{"compound": "Ti3RhPt2", "system": "(110) film, about 8 Å thick ({110} on the underlying tetragonal axes), with Au for the outermost Pt", "method": "HSE06", "calculated Eg [eV]": 0.00}
{"compound": "copper oxide (Cu2O3)", "space_group": "Cmmm", "system": "V_Cu[0] defect (site 1 of 3), supercell size: 30 atoms", "method": "GAM", "electronic density of states near the Fermi level (within about 0.4 eV) [states/eV per atom]": 0.824, "spin polarisation near the Fermi level [%]": -0.66, "total spin magnetic moment of the cell [Bohr magnetons]": 2.833, "largest atomic spin magnetic moment [Bohr magnetons]": 0.163}
{"compound": "intermetallic TaCu2Al", "space_group": "P4mm", "system": "V_Al[0] defect, 32-atom supercell, referenced to the pure elements", "method": "HSE06", "remark": "doubtful: it includes the strain energy of another functional's geometry", "E_f [eV]": 2.85}
{"compound": "B2 CoGa", "system": "Na substitutional on Co, 1 in 16", "method": "PBEsol+DMFT", "largest long-lived d-shell local moment in the paramagnetic state [Bohr magnetons]": 0.254, "largest unscreened (instantaneous) d-shell local moment [Bohr magnetons]": 1.389}
{"compound": "tantalum molybdenum carbide (Ta3MoC2)", "space_group": "P3m1", "system": "C_i[0] defect, 24-atom supercell, referenced to the pure elements", "method": "AM05", "remark": "doubtful: it includes the strain energy of another functional's geometry", "E_f [eV]": -0.24}
{"compound": "Ba2LaTaO6", "space_group": "R-3", "system": "Sr substituting for Ta, 1 in 4", "method": "WC", "total spin magnetic moment of the cell [Bohr magnetons]": 2.999, "largest atomic spin magnetic moment [Bohr magnetons]": 0.365}
{"compound": "strontium scandium copper telluride (SrScCuTe3)", "space_group": "Cmcm", "system": "(110) facet, 8.0-Å-thick slab", "method": "PBEsol", "surface energy γ [J/m^2]": 0.54}
{"compound": "Y5PdAl4", "space_group": "P4/mmm", "system": "neutral C interstitial, 40-atom cell, from the pure elements", "method": "PET-OMat-S (machine-learned potential)", "E_f [eV]": -0.34}